Computed values

| Compound | Space group | Case | Method | Result | observed |
|---|---|---|---|---|---|
| fcc metallic silver | - | -1% strain applied along the [110] axis | DFT (r2SCAN) | electron-phonon coupling constant λ 0.140; electrons' mean free path at 300 K 49.80 nm | unstrained Ag (Fm-3m): electron–phonon coupling constant = 0.11 (tunnelling) |
| AlInPSb | Pmm2, orthorhombic | (001) biaxial strain, ε = -2% | r2SCAN0 | calculated smallest direct gap 1.707 eV | - |